Simulation summary

HSE predicts that ordered In₀.₅Al₀.₅F₃ (space group R-3, No. 148) has a theoretical minimum direct band gap of 7.79 eV.
HSE gives B₃Ba₃BrO₉Pb₂ (space group C222₁, No. 20) a theoretical minimum direct band gap of 4.24 eV.
HSE predicts that Ba2CuInS4 (space group I-4) has a theoretical minimum direct band gap of 2.15 eV, a theoretical band gap with SOC of 2.15 eV, a crystallographic density Dx of 4.62 g/cm³ and a decomposition energy (negative if stable) of 102 meV atom⁻¹.
r²SCAN+rVV10 gives NbW2Se2S3Cl (space group R3m) a theoretical minimum direct band gap of 1.15 eV and a theoretical band gap with SOC of 0.83 eV.